Calculated properties

Ruddlesden–Popper LaNaO₄Ti(100) slab, film 3.7 angstroms in thickness by GGA-PBEsol → surface energy γ 0.75 J/m2
CaCuGaPd (R3m, No. 160) by HSE → DOS within ~0.2 eV of EF 0.389 states/eV per atom, Fermi-surface average of vF 8.603 10⁵ m/s
AgSc₅Se₈ (I4̄m2, No. 119), Lu-on-Sc substitution (4-fold site), substituted fraction x = 1/10 by B1WC → calculated largest energy gap near the Fermi level 2.142 eV, calculated gap between the highest occupied and lowest unoccupied levels 2.142 eV
CaPt7Sb2P2 (I4/mmm), In substituting for Sb, 1 in 4 by SCAN+rVV10 → DOS within ~0.4 eV of EF 0.339 states/eV per atom
lead hafnate(010) slab (P2₁/m, No. 11), film 6.9 angstroms in thickness by HSE → surface energy γ 0.76 J/m2
ordered In₀.₈Ga₀.₂P₀.₄As₀.₆ (P1, No. 1), N-on-P substitution (next to 1 Ga and 3 In), substituted fraction x = 1/6 by RS-DDH → calculated largest energy gap near the Fermi level 0.220 eV, calculated gap between the highest occupied and lowest unoccupied levels 0.220 eV
B₂Ta₃ (P4/mbm, No. 127), In-on-Ta substitution (12-fold site), substituted fraction x = 1/18 by GGA-PBEsol → energy of substitution 2.40 eV
YScPd2 (Immm) by HSE12s → cell volume per atom 19.9 Å³/atom
ZrS2, (001) film, about 13 Å thick, with Te for the outermost S by TASK → electron work function 4.88 eV
Ba2AuZn3 (Fmmm), neutral Ba vacancy (next to 4 Au and 8 Zn), 36-atom cell, from the pure elements by SevenNet-0 (machine-learned potential) → formation enthalpy 2.21 eV
Au₄CaPd₂ (I4/mmm, No. 139) by GGA-PBEsol (remark: without LO-TO splitting) → highest-frequency Γ mode without LO–TO splitting 232 cm^-1
Ag₂AlCa₅ (Fmmm, No. 69), Si-on-Al substitution, substituted fraction x = 1/4 by r²SCAN → energy of substitution -0.50 eV
Mg₂O₈Si₃(110) slab (C2/m, No. 12), film 9.4 angstroms in thickness by r2SCAN-L (remark: doubtful: it includes the strain energy of another functional's geometry) → surface energy γ 1.30 J/m2
Sc6PtBi2 (P31m), neutral Pt-on-Bi antisite, 27-atom cell by GGA-PBEsol → DOS within ~0.4 eV of EF 1.159 states/eV per atom
AsGe₂N₇Y₄Zn₂ (P1, No. 1), intermediate pair configuration by HSE (remark: doubtful: the cells may differ in a second way, such as a distortion that only some of them made, so their differences needn't come from the stated change) → calculated largest energy gap near the Fermi level 1.954 eV, calculated gap between the highest occupied and lowest unoccupied levels 1.954 eV
ordered In₀.₈Ga₀.₂As₀.₆Sb₀.₄ (R3m, No. 160) by HSE12+SOC (remark: doubtful: the gap is so narrow that the bands may be crossed or inverted) → calculated minimum direct band gap 0.104 eV
ordered In₀.₁₂₅Ga₀.₇₅Al₀.₁₂₅N (P3m1, No. 156), neutral Ga vacancy (site 1 of 6), 48-site supercell, all Δμ = 0 relative to the elemental phases by PET-OMat-S (machine-learned potential) → formation enthalpy 6.98 eV
In₆LaY₂(101̄0) slab (P6/mmm, No. 191), film 22.1 angstroms in thickness by PET-OMAD-S (machine-learned potential) → surface energy γ 0.68 J/m2
scandium(III) telluride(100) slab (Fddd, No. 70), film 8.1 angstroms in thickness by mBEEF → ionization potential 5.36 eV
AuBi₂Pt (R3̄m, No. 166), neutral Bi vacancy, 28-atom simulation cell by GGA-PBEsol → DOS within ~0.4 eV of EF 0.495 states/eV per atom
spinel zinc gallate, Pb-on-Ga substitution, substituted fraction x = 1/8 by DFT-LDA (remark: doubtful: it includes the strain energy of another functional's geometry) → energy of substitution 4.47 eV
B₄MoNbTa₂ (Amm2, No. 38), neutral interstitial H atom, 24-atom simulation cell by HSE → DOS within ~0.4 eV of EF 0.263 states/eV per atom
YAu2In, (110) film, about 7 Å thick, with Hg for the outermost Au by r²SCAN → electron work function 4.26 eV
copper thiophosphate (I4̄2m, No. 121), As-on-P substitution, substituted fraction x = 1/4 by r²SCAN → median energy of optical transitions 3.953 eV